Simulation summary

r2SCAN predicts that Na4U3NpN8 in #166 has an elastic constant (C11) of 293 GPa, an elastic constant (C12) of 124 GPa, an elastic constant (C13) of 26.4 GPa, an elastic constant (C33) of 103 GPa, an elastic constant (C44) of 26.1 GPa and an elastic constant (C14) of 15.9 GPa.

r2SCAN+U gives PdCr2O6 in Pnnm an elastic constant (C44) of 107 GPa, an elastic constant (C55) of 67.5 GPa and an elastic constant (C66) of 106 GPa.

r2SCAN predicts that C-type aluminum metaphosphate has an elastic constant (C44) of 60.1 GPa, an elastic constant (C55) of 71.5 GPa, an elastic constant (C66) of 84.2 GPa, an elastic constant (C15) of -20.2 GPa, an elastic constant (C25) of -6.7 GPa and an elastic constant (C35) of 0.6 GPa.

r2SCAN predicts that Ta2MoMn in #51 has an elastic constant (C11) of 385 GPa, an elastic constant (C12) of 149 GPa, an elastic constant (C13) of 201 GPa, an elastic constant (C22) of 438 GPa, an elastic constant (C23) of 148 GPa and an elastic constant (C33) of 373 GPa.

r2SCAN+rVV10 gives C12H14N2O6P2Zn in #2 an elastic constant (C24) of -3.1 GPa, an elastic constant (C25) of -1.0 GPa, an elastic constant (C26) of -5.5 GPa, an elastic constant (C34) of -5.3 GPa, an elastic constant (C35) of -0.3 GPa and an elastic constant (C36) of 2.7 GPa.

r2SCAN+U gives Cs2KCoF6 in Immm an elastic constant (C11) of 66.1 GPa, an elastic constant (C12) of 34.3 GPa, an elastic constant (C13) of 21.9 GPa, an elastic constant (C22) of 65.3 GPa, an elastic constant (C23) of 21.7 GPa and an elastic constant (C33) of 77.9 GPa.

r2SCAN+U gives Al9CrO12(BO3)2 in #1 an elastic constant (C45) of 0.5 GPa, an elastic constant (C46) of -2.3 GPa and an elastic constant (C56) of 4.1 GPa.

r2SCAN gives BaAgPdF6 in #1 an elastic constant (C44) of 22.0 GPa, an elastic constant (C55) of 20.4 GPa, an elastic constant (C66) of 19.1 GPa, an elastic constant (C14) of 2.3 GPa, an elastic constant (C15) of 2.6 GPa and an elastic constant (C16) of -1.2 GPa.